Simulation summary

the study of adsorption in the RPA (on RPBE's orbitals and r2SCAN+rVV10's structures) run on wurtzite magnesium telluride(112̄0) slab [No. 186], sites: 1 finished: CO adsorption energy E_ads calculated within the random-phase approximation (RPA) = -0.32 eV
RPA, on RPBE's structures run on Zr10In3Sb3 [Fmm2], (001) surface, sites: 2 finished: CO adsorption energy E_ads calculated within the random-phase approximation (RPA) = -3.52 eV
RPA, on RPBE's structures run on tungsten diarsenide(201̄) slab [No. 12], sites: 1 finished: CO adsorption energy E_ads calculated within the random-phase approximation (RPA) = -0.68 eV
RPA, on RPBE's structures run on PrThRh2 [Amm2], (001) surface finished: CO adsorption energy E_ads calculated within the random-phase approximation (RPA) = -1.38 eV
RPA, on RPBE's structures run on DyRhGe(010) slab [No. 62] finished: CO adsorption energy E_ads calculated within the random-phase approximation (RPA) = -1.54 eV
RPA, on RPBE's structures run on MgTi₃N₄(201) slab [No. 65] finished: CO adsorption energy E_ads calculated within the random-phase approximation (RPA) = -0.29 eV
the study of adsorption in the RPA (on RPBE's orbitals and r2SCAN's structures) run on YPt2Al2 [I4/mmm], (112) surface, sites: 2 finished: CO adsorption energy E_ads calculated within the random-phase approximation (RPA) = -0.63 eV, RPA site-preference energy of CO (top minus best other site) = -0.18 eV
RPA, on RPBE's structures run on TbThNi₂(001) slab [No. 38] finished: CO adsorption energy E_ads calculated within the random-phase approximation (RPA) = -1.86 eV
RPA, on RPBE's structures run on ZrTa₂C₂(011) slab [No. 71] finished: CO adsorption energy E_ads calculated within the random-phase approximation (RPA) = -2.15 eV
RPA, on RPBE's structures run on WNiP₂(0001) slab [No. 194] finished: CO adsorption energy E_ads calculated within the random-phase approximation (RPA) = -1.33 eV
RPA, on RPBE's structures run on BaAg₂Zn₃(110) slab [No. 63] (remark: relaxed again to a volume 9% larger than its try's) finished: CO adsorption energy E_ads calculated within the random-phase approximation (RPA) = -0.13 eV
RPA, on RPBE's structures run on CaNi4P3 [P4/mmm], (001) surface finished: CO adsorption energy E_ads calculated within the random-phase approximation (RPA) = -0.33 eV